According to PBE+D3(BJ), the (0001) face of LiMg2 (P6_3/mmc) (film thickness 22.7 Å) has a D(E) averaged from about 0.2 eV below to about 0.2 eV above E_F of 0.438 states/eV per atom.